When the reaction Ru(acac)3* → Ru(CH3C(O)CHC(CH2)O)(acac)2* + H* on Ru(0001) precovered with 5.0 CH3 per nm² (1.59 nm² cell, acac: acetylacetonate) is calculated with rev-vdW-DF2 (remark: this method missed its lab check on clean surfaces' barriers; any barrier to entering the layer is left out), the apparent activation barrier, referenced to the gas-phase reactant is -0.95 eV.
We ran r2SCAN+rVV10//rev-vdW-DF2 on HCHO* dissociation to CH2* and O* on the Mo(110) surface with 2.3 preadsorbed EtCp ligands per nm² (1.75 nm² cell) (remark: the same calculation in rev-vdW-DF2 missed its lab check on clean surfaces' barriers; any barrier to entering the layer is left out) and found that its apparent activation barrier, referenced to the gas-phase reactant is -2.13 eV.